Simulation summary

compound & space group & case & functional & result \\
\hline
Hf$_3$ZrN & Pmn2$_1$, No. 31 & - & r2SCAN & formation energy per atom -0.84 eV atom⁻¹ \\
Y6Ga3O2 & I4/mmm & (102) surface & r2SCAN+rVV10 & vacuum work function 2.79 eV \\